{"formula": "magnesium metagermanate", "sg": "Cm", "case": "+1% [100] uniaxial strain, lateral dimensions fixed", "xc": "DFT (PBEsol)", "strain energy per atom [meV per atom]": 0.362, "tension-positive uniaxial stress [GPa]": 1.526}
{"formula": "Ga2AlAs3", "sg": "Imm2", "case": "+2% (001) biaxial strain", "xc": "SevenNet-l3i5 (machine-learned potential)", "strain energy per atom [meV per atom]": 5.000, "avg. in-plane stress (+ = tension) [GPa]": 1.682}
{"formula": "GaAl6P7", "sg": "R3m", "case": "+3% uniaxial strain along [1-100], other dimensions held", "xc": "GFN1-xTB (tight binding)", "strain energy per atom [meV per atom]": 7.257, "tension-positive uniaxial stress [GPa]": 3.514}
{"formula": "Ti8N5", "sg": "P-4m2", "case": "+1.5% (100) biaxial strain", "xc": "GFN1-xTB (tight binding)", "strain energy per atom [meV per atom]": 3.132, "avg. in-plane stress (+ = tension) [GPa]": 2.669}
{"formula": "Ta3Zr2NbN3", "sg": "Cm", "case": "+1% (001) biaxial strain", "xc": "PET-OMat-S (machine-learned potential)", "strain energy per atom [meV per atom]": 3.254, "avg. in-plane stress (+ = tension) [GPa]": 3.604}
{"formula": "strontium hafnate", "sg": "Cmcm", "case": "+1% [100] uniaxial strain", "xc": "MACE-MPA-0 (machine-learned potential)", "strain energy per atom [meV per atom]": 1.080, "tension-positive uniaxial stress [GPa]": 2.461}
{"formula": "hexagonal-diamond Ge", "sg": "P63/mmc", "case": "-2.4% biaxial strain in the (10-10) plane, other dimensions held", "xc": "DFT-LDA", "strain energy per atom [meV per atom]": 14.89, "avg. in-plane stress (+ = tension) [GPa]": -4.650}
{"formula": "Au2In3Sb", "sg": "R3m", "case": "-1% biaxial strain in the (0001) plane", "xc": "DFT (PBE)", "remark": "doubtful", "strain energy per atom [meV per atom]": 1.275}
{"formula": "chalcopyrite lithium indium telluride", "case": "+4.5% biaxial strain in (001), no Poisson relaxation", "xc": "SevenNet-l3i5 (machine-learned potential)", "strain energy per atom [meV per atom]": 19.20, "avg. in-plane stress (+ = tension) [GPa]": 1.828}
{"formula": "Hf2ZrTaO8", "sg": "Pmm2", "case": "-0.5% (001) biaxial strain", "xc": "MACE-MPA-0 (machine-learned potential)", "strain energy per atom [meV per atom]": 1.004, "avg. in-plane stress (+ = tension) [GPa]": -2.882}
{"formula": "alpha-germanium(IV) nitride", "case": "+1% (0001) biaxial strain", "xc": "PET-OMat-S (machine-learned potential)", "strain energy per atom [meV per atom]": 2.670, "avg. in-plane stress (+ = tension) [GPa]": 3.269}
{"formula": "monoclinic hafnia", "case": "-0.75% (001) biaxial strain", "xc": "MACE-MPA-0 (machine-learned potential)", "strain energy per atom [meV per atom]": 1.614, "avg. in-plane stress (+ = tension) [GPa]": -2.943}
{"formula": "LiScS2", "sg": "P3m1", "case": "+1.5% (0001) biaxial strain", "xc": "PBE+D3(BJ)", "strain energy per atom [meV per atom]": 2.086, "avg. in-plane stress (+ = tension) [GPa]": 1.148}
{"formula": "MnFeTe2", "sg": "P-3m1", "case": "+0.5% [0001] uniaxial strain", "xc": "CHGNet 0.3.0 (machine-learned potential)", "strain energy per atom [meV per atom]": 0.114, "tension-positive uniaxial stress [GPa]": 0.403}
{"formula": "TiSnS4", "sg": "Imma", "case": "-0.75% biaxial strain in the (100) plane", "xc": "PET-OMAD-S (machine-learned potential)", "strain energy per atom [meV per atom]": 0.716, "avg. in-plane stress (+ = tension) [GPa]": -0.721}
{"formula": "Cr2HfTiN4", "sg": "P2/m", "case": "shear strain of +1.2% between the [100] and [010] directions", "xc": "PET-OMat-S (machine-learned potential)", "strain energy per atom [meV per atom]": 0.580, "shear stress [GPa]": 1.602}
{"formula": "Ge2PBr", "case": "sheet, biaxial in-plane strain ε = -2%", "xc": "PET-OMAD-S (machine-learned potential)", "strain energy per atom [meV per atom]": 4.883, "mean normal membrane stress (tension positive) [N/m]": -1.963}
{"formula": "strontium cerate", "sg": "P3m1", "case": "-2% (0001) biaxial strain", "xc": "MACE-MPA-0 (machine-learned potential)", "strain energy per atom [meV per atom]": 7.714, "avg. in-plane stress (+ = tension) [GPa]": -4.016}
{"formula": "Mg2ZnO3", "sg": "P-3m1", "case": "-0.75% biaxial strain in the (0001) plane", "xc": "rigid-ion Morse (force field)", "strain energy per atom [meV per atom]": 1.214, "avg. in-plane stress (+ = tension) [GPa]": -2.801}
{"formula": "TlGaS2", "case": "sheet, +1% biaxial strain in its plane", "xc": "PET-MAD-S 1.6 (machine-learned potential)", "strain energy per atom [meV per atom]": 1.500, "mean normal membrane stress (tension positive) [N/m]": 0.757}
{"formula": "YFe3GaBi", "sg": "P-6m2", "case": "+3% [1-100] uniaxial strain, lateral dimensions fixed", "xc": "SevenNet-0 (machine-learned potential)", "strain energy per atom [meV per atom]": 5.771, "tension-positive uniaxial stress [GPa]": 3.119}
{"formula": "ZrMoN2", "sg": "P-3m1", "case": "+1.5% (0001) biaxial strain", "xc": "DFT (PBEsol)", "strain energy per atom [meV per atom]": 7.626, "avg. in-plane stress (+ = tension) [GPa]": 7.684}
{"formula": "In2AlGaN4", "sg": "P3m1", "case": "+1.6% uniaxial strain along [11-20]", "xc": "GFN1-xTB (tight binding)", "strain energy per atom [meV per atom]": 0.981, "tension-positive uniaxial stress [GPa]": 1.571}
{"formula": "Pt2Ni3Cu5", "sg": "C2/m", "case": "-1.5% [100] uniaxial strain", "xc": "PET-OMat-S (machine-learned potential)", "strain energy per atom [meV per atom]": 1.889, "tension-positive uniaxial stress [GPa]": -3.284}